Computed values

At the r²SCAN+rVV10 level, wurtzite AlN with Ca on 16.7% of the cation sites and Ti on 16.7% of the cation sites ((0001) film at -2% biaxial strain, one quasi-random Al32Ca8Ti8N48 cell) (remark: not checked against measurements) shows a piezoelectrically stiffened longitudinal sound velocity along the c axis of 9.31 km s⁻¹.
According to DFT-HSE06, Zn-Zr co-doped wurtzite GaN with 16.7% Zn and 16.7% Zr on the cation sites (zero external stress, random alloy modelled by one Ga32Zn8Zr8N48 SQS) (remark: not checked against measurements) has a piezoelectrically stiffened longitudinal sound velocity along the c axis of 6.95 km s⁻¹.
At the DFT-r2SCAN level, Mg-W co-doped wurtzite AlN with 25% Mg and 8.33% W on the cation sites (zero external stress, random alloy modelled by one Al32Mg12W4N48 SQS) shows a piezoelectrically stiffened longitudinal sound velocity along the c axis of 8.41 km s⁻¹.
According to DFT-PBEsol, wurtzite AlN with Ca on 16.7% of the cation sites and V on 8.33% of the cation sites (stress-free, one quasi-random Al36Ca8V4N48 cell) has a piezoelectrically stiffened longitudinal sound velocity along the c axis of 8.94 km s⁻¹.
At the DFT-PBEsol level, wurtzite Al0.75Sc0.25N with In on 4.17% of the cation sites (stress-free, one quasi-random Al34Sc12In2N48 cell) shows a piezoelectrically stiffened longitudinal sound velocity along the c axis of 8.77 km s⁻¹.
At the DFT (LDA) level, Ca-Hf co-doped wurtzite GaN with 16.7% Ca and 16.7% Hf on the cation sites ((0001)-oriented film at 0% biaxial strain, single Ga32Ca8Hf8N48 special quasirandom structure) (remark: not checked against measurements) shows a piezoelectrically stiffened longitudinal sound velocity along the c axis of 6.10 km s⁻¹.
At the DFT-PBEsol level, wurtzite Al0.83Sc0.17N with 12.5% Y on the cation sublattice (zero external stress, random alloy modelled by one Al34Sc8Y6N48 SQS) shows a piezoelectrically stiffened longitudinal sound velocity along the c axis of 8.36 km s⁻¹.
At the DFT-HSE06 level, wurtzite GaN carrying Be on the cation sublattice at 2.08% site occupancy and O on the anion sublattice at 2.08% site occupancy (zero external stress, random alloy modelled by one Ga47BeN47O SQS) (remark: not checked against measurements) shows a piezoelectrically stiffened longitudinal sound velocity along the c axis of 8.18 km s⁻¹.
At the DFT (LDA) level, wurtzite Ga0.75Sc0.25N with compensating vacancies on 4.17% of the cation sites and compensating vacancies on 4.17% of the N sites (stress-free, one quasi-random Ga34Sc12N46 cell) (remark: not checked against measurements) shows a piezoelectrically stiffened longitudinal sound velocity along the c axis of 6.80 km s⁻¹.
According to r²SCAN+rVV10, columnar-ordered Y-substituted wurtzite AlN (Y on 8.33% of cation sites, filled columns parallel to the c axis) (σ = 0, Al44Y4N48 supercell) has a piezoelectrically stiffened longitudinal sound velocity along the c axis of 10.43 km s⁻¹.
According to DFT (LDA), wurtzite GaN with Mg on 16.7% of the cation sites and Ge on 16.7% of the cation sites (stress-free, one quasi-random Ga32Mg8Ge8N48 cell) (remark: not checked against measurements) has a piezoelectrically stiffened longitudinal sound velocity along the c axis of 7.98 km s⁻¹.
According to r²SCAN+rVV10, wurtzite Al0.67Sc0.33N with Y on 8.33% of the cation sites ((0001) film at -1% biaxial strain, one quasi-random Al28Sc16Y4N48 cell) (remark: not checked against measurements) has a piezoelectrically stiffened longitudinal sound velocity along the c axis of 8.48 km s⁻¹.
According to DFT-PBEsol, wurtzite AlN with 33.3% Sc on the cation sublattice ((0001)-oriented film at -3% biaxial strain, single Al32Sc16N48 special quasirandom structure) (remark: not checked against measurements) has a piezoelectrically stiffened longitudinal sound velocity along the c axis of 9.20 km s⁻¹.
At the DFT-r2SCAN level, wurtzite Zn0.67Mg0.33O with 4.17% Sr on the cation sublattice (zero external stress, random alloy modelled by one Zn30Mg16Sr2O48 SQS) (remark: not checked against measurements) shows a piezoelectrically stiffened longitudinal sound velocity along the c axis of 6.64 km s⁻¹.
According to DFT-PBEsol, Mg-Ti co-doped wurtzite AlN with 16.7% Mg and 16.7% Ti on the cation sites (zero external stress, random alloy modelled by one Al32Mg8Ti8N48 SQS) has a piezoelectrically stiffened longitudinal sound velocity along the c axis of 9.04 km s⁻¹.
According to r²SCAN+rVV10, wurtzite-type ZnO with magnesium on 50% of the cation sites, segregated to every second (0001) plane (σ = 0, Zn24Mg24O48 supercell) (remark: not checked against measurements) has a piezoelectrically stiffened longitudinal sound velocity along the c axis of 7.07 km s⁻¹.
At the DFT (LDA) level, wurtzite GaN with charge-compensating vacancies on 4.17% of cation sites and 4.17% of N sites (σ = 0, Ga46N46 supercell) (remark: not checked against measurements) shows a piezoelectrically stiffened longitudinal sound velocity along the c axis of 7.50 km s⁻¹.
According to r²SCAN+rVV10, wurtzite AlN with Sc on 25% of the cation sites (stress-free, one quasi-random Al36Sc12N48 cell) has a piezoelectrically stiffened longitudinal sound velocity along the c axis of 9.38 km s⁻¹.
According to DFT-r2SCAN, wurtzite AlN with 16.7% Y on the cation sublattice ((0001)-oriented film at -1% biaxial strain, single Al40Y8N48 special quasirandom structure) (remark: not checked against measurements) has a piezoelectrically stiffened longitudinal sound velocity along the c axis of 9.41 km s⁻¹.
At the DFT-PBEsol level, Ca-Zr co-doped wurtzite AlN with 8.33% Ca and 8.33% Zr on the cation sites ((0001)-oriented film at -3% biaxial strain, single Al40Ca4Zr4N48 special quasirandom structure) (remark: not checked against measurements) shows a piezoelectrically stiffened longitudinal sound velocity along the c axis of 9.81 km s⁻¹.
According to DFT (LDA), wurtzite GaN with 25% Yb on the cation sublattice (zero external stress, random alloy modelled by one Ga36Yb12N48 SQS) (remark: not checked against measurements) has a piezoelectrically stiffened longitudinal sound velocity along the c axis of 6.12 km s⁻¹.
According to DFT (LDA), wurtzite Al0.75Sc0.25N with 8.33% Ga on the cation sublattice ((0001)-oriented film at +1% biaxial strain, single Al32Sc12Ga4N48 special quasirandom structure) (remark: not checked against measurements) has a piezoelectrically stiffened longitudinal sound velocity along the c axis of 8.67 km s⁻¹.
At the DFT-r2SCAN level, wurtzite ZnS with 16.7% Ca on the cation sublattice (zero external stress, random alloy modelled by one Zn40Ca8S48 SQS) (remark: not checked against measurements) shows a piezoelectrically stiffened longitudinal sound velocity along the c axis of 5.10 km s⁻¹.
At the DFT-r2SCAN level, wurtzite Al0.75Sc0.25N with La on 16.7% of the cation sites ((0001) film at -1% biaxial strain, one quasi-random Al28Sc12La8N48 cell) (remark: not checked against measurements) shows a piezoelectrically stiffened longitudinal sound velocity along the c axis of 7.73 km s⁻¹.
According to DFT-PBEsol, wurtzite AlN with Ca on 25% of the cation sites and Ti on 25% of the cation sites (stress-free, one quasi-random Al24Ca12Ti12N48 cell) has a piezoelectrically stiffened longitudinal sound velocity along the c axis of 7.85 km s⁻¹.
At the DFT-HSE06 level, wurtzite GaN carrying Mg on the cation sublattice at 2.08% site occupancy and O on the anion sublattice at 2.08% site occupancy (zero external stress, random alloy modelled by one Ga47MgN47O SQS) (remark: not checked against measurements) shows a piezoelectrically stiffened longitudinal sound velocity along the c axis of 8.13 km s⁻¹.
At the DFT (LDA) level, wurtzite GaN with 33.3% Lu on the cation sublattice ((0001)-oriented film at +3% biaxial strain, single Ga32Lu16N48 special quasirandom structure) (remark: not checked against measurements) shows a piezoelectrically stiffened longitudinal sound velocity along the c axis of 5.56 km s⁻¹.
At the DFT (LDA) level, In-Gd co-doped wurtzite AlN with 12.5% In and 12.5% Gd on the cation sites (zero external stress, random alloy modelled by one Al36In6Gd6N48 SQS) shows a piezoelectrically stiffened longitudinal sound velocity along the c axis of 8.04 km s⁻¹.
At the r²SCAN+rVV10 level, wurtzite AlN with Zn on 16.7% of the cation sites and Hf on 16.7% of the cation sites ((0001) film at -1% biaxial strain, one quasi-random Al32Zn8Hf8N48 cell) (remark: not checked against measurements) shows a piezoelectrically stiffened longitudinal sound velocity along the c axis of 7.71 km s⁻¹.
At the DFT-HSE06 level, wurtzite Al0.67Sc0.33N carrying Be on the cation sublattice at 4.17% site occupancy and O on the anion sublattice at 4.17% site occupancy (zero external stress, random alloy modelled by one Al30Sc16Be2N46O2 SQS) shows a piezoelectrically stiffened longitudinal sound velocity along the c axis of 8.83 km s⁻¹.
According to DFT-PBEsol, wurtzite GaN with B on 25% of the cation sites (stress-free, one quasi-random Ga36B12N48 cell) (remark: not checked against measurements) has a piezoelectrically stiffened longitudinal sound velocity along the c axis of 8.34 km s⁻¹.
According to DFT-r2SCAN, wurtzite-type Zn0.67Mg0.33O containing Sn at 2.08% of cation sites and charge-balancing cation vacancies at 2.08% of cation sites (zero external stress, random alloy modelled by one Zn30Mg16SnO48 SQS) (remark: not checked against measurements; linear only in small strains) has a piezoelectrically stiffened longitudinal sound velocity along the c axis of 6.22 km s⁻¹.